DFT results

When B on the O site in ferroelectric lithium niobate is calculated with DD-RSH-CAM (remark: a further charge may be stable), the maximum stable charge state is 5 e and the q_min (lowest stable charge state) is -3 e.